With DFT (LDA), we obtain for a neutral Co vacancy (V_Co) in Heusler Co2FeSi (vs. pure elements, 32 atoms/cell) (remark: doubtful: it includes the strain energy of another functional's geometry) a ΔEf of 1.16 eV.